Calculated properties

formula	space group	case	functional	remark	result
hafnium telluride Hf5Te4	I4/m, no. 87	(310) face, terminated by Te (out of HfTe) over Hf, Te, Hf (out of HfTe) and Hf	r2SCAN	-	work function 3.39 eV
ordered Ba1.5Ca0.5Si	Ibam, no. 72	P incorporated on the Si sublattice (P_Si)	HSE06	further charges may be stable	transition level above valence band (+1/0) 0.34 eV; transition level below conduction band (+1/0) 0.00 eV